First-principles data

GGA-PBEsol gives BaCdSi (P6̄m2) a magnetic moment per atom of 0.00 μB/atom. r2SCAN+rVV10 gives K₂TaCl₆ (P2₁/c) a magnetic moment per atom of 0.11 μB/atom. GGA-PBE gives Ce₂TiB₅ (Pmma) a magnetic moment per atom of 0.00 μB/atom. r2SCAN+rVV10 gives CsPaSe3 (P63/mmc) a magnetic moment per atom of 0.00 μB/atom.